Simulation summary

An Al-for-Co substitution (6-fold site) in Hf₄Co₇Ge₆ in Im-3m, no. 229 (1 in 14) was studied in PBEsol, where its mean density of states in a window of roughly ±0.4 eV centred on EF equals 0.547 states/eV per atom. MoGeSi in I4mm was studied in r2SCAN, where its E_form equals -0.26 eV atom⁻¹.